Simulation summary

r²SCAN gives VMnB2 (space group Cc) a net spin moment of 0.48 μ_B/atom. r²SCAN gives D022 TaPd3 a net spin moment of 0.00 μ_B/atom. r²SCAN gives Sr2NiIrO5 (space group P4/mmm) a net spin moment of 0.33 μ_B/atom. r2SCAN+rVV10 predicts that Pb2Bi2Te5 (space group P-3m1) has a net spin moment of 0.00 μ_B/atom. r²SCAN predicts that Mg3Fe3O8 (space group R-3m) has a net spin moment of 0.43 μ_B/atom. r²SCAN gives MgZrIn2 (space group I4/mmm) a net spin moment of 0.00 μ_B/atom. GGA-PBE gives DyBr3 (dysprosium(III) bromide) (space group R-3) (remark: 4f moments left out) a net spin moment of 0.00 μ_B/atom. r²SCAN predicts that Mg2Zr7Pt (space group P4/mmm) (remark: the magnetic order is undecided) has a net spin moment of 0.02 μ_B/atom. r2SCAN+U predicts that Co3Fe9O16 (space group P2/m) has a net spin moment of 0.46 μ_B/atom. r²SCAN predicts that U4NiSi3 (space group I4/mcm) has a net spin moment of 0.00 μ_B/atom. r2SCAN+rVV10 gives Li5TlS4 (space group P-3m1) a net spin moment of 0.00 μ_B/atom. r²SCAN gives RbSn3As3 (space group Cmc21) a net spin moment of 0.00 μ_B/atom.